[HSE06] bixbyite O₃Y₂, nitrogen-vacancy pair (N_O–V_O), lowest formation energy configuration for each q (remark: not checked against measurements): formation enthalpy change ΔHf of the defect (q = +1, EF = E_VBM) at -1.5% hydrostatic volumetric strain = 56 meV, formation enthalpy change ΔHf of the defect (q = +1, EF = E_VBM) at +1.5% hydrostatic volumetric strain = -64 meV, E_f(ε) − E_f(0) for charge state q = +1 with EF at the VBM, biaxial strain ε = -2% in the (001) plane, most favorable orientation = -13 meV, E_f(ε) − E_f(0) for charge state q = +1 with EF at the VBM, biaxial strain ε = +2% in the (001) plane, most favorable orientation = -93 meV, change in defect formation energy at -1% strain under uniaxial stress along [110] for charge state +1, most favorable orientation, Fermi level at the VBM = -30 meV, change in defect formation energy at +1% strain under uniaxial stress along [110] for charge state +1, most favorable orientation, Fermi level at the VBM = -37 meV
[r²SCAN-D4//ωB97X-D3(BJ)] gaseous ZrCp(NMe2)2, name: (cyclopentadienyl)bis(dimethylamido)zirconium (remark: not checked against measurements): IE_v = 5.38 eV, AIE = 5.23 eV
[a mean-field microkinetic model on rev-vdW-DF2 (worse than guessing on published processes)] thermal ALD of Ru on Ru(101̄1) using Ru(tmm)(CO)₃ and NH₃, doses: 10 Pa for 2 s then 100 Pa for 10 s, with 5 s purges, tmm: trimethylenemethane (remark: this model missed its lab check; the model has no sink for the precursor's carbon, so any that stays limits growth; no sign that the precursor is stable; rests on which adsorbates are assumed to crowd each other; the precursor may go on decomposing, so the real window may end far lower; the film may be impure): atomic layer deposition window, upper temperature (scanned 50–400 °C) = 400 °C
[r²SCAN-D4//PBE0-D3(BJ)] gas-phase reaction InMe2(OiPr) → InMe(OiPr) + Me (remark: not checked against measurements): ΔH_diss(298 K) of the bond = 229.4 kJ mol⁻¹
[LAK on r²SCAN geometries] a-InGaZnO₄ (low density, 5.53 g/cc), O atom (bonded to 2 Ga and 1 Zn; to 1 In, 2 Ga and 1 Zn without the defect; 3.92 Å from the defect) at an O vacancy holding one H (charge -1; as H on metal; the missing O was bonded to 2 In and 1 Zn; nearest metals Zn at 1.7 Å, In at 1.7 Å, In at 2.3 Å, Zn at 3.2 Å and In at 3.3 Å) (remark: such values missed their lab check; a learned potential made the glass; metals trap two of the electrons, and in HSE06 such forms are almost never as stable as charge +1; the sign means little, as η is near 1): ¹⁷O quadrupole coupling constant (C_Q) = 2.53 MHz
[r²SCAN-D4//ωB97X-D3(BJ)] gas-phase dissociation Zn(allyl)Me → Zn(allyl) + CH3 (remark: not checked against measurements): energy required to break the bond at T = 0 K = 2.79 eV
[PBEsol ΔSCF on r²SCAN geometries] baddeleyite (O₂Zr), germanium-vacancy pair (Ge_Zr–V_O), charge +2, on the O site with 3 Zr at 2.05 to 2.16 Å, atom: O with 1 Ge at 1.85 Å and 3 Zr at 2.19 to 2.71 Å, 1.8 Å from the defect (remark: such values missed their lab check): oxygen 1s core-electron binding energy minus its value at the same site in the defect-free lattice = 0.91 eV, O 1s BE shift referenced to the mean over O sites in the pristine host = 1.14 eV
[RPBE on rescaled r²SCAN geometries] MoSi₂ [I4/mmm], freestanding (001) thin film (t = 0.39 nm), atomic layers: 3, termination: Si on Mo (both surfaces), as-cut outer layer spacing: 1.29 Å (remark: this method missed its lab check on elements' work functions; the relaxation wasn't fully converged): work function = 4.38 eV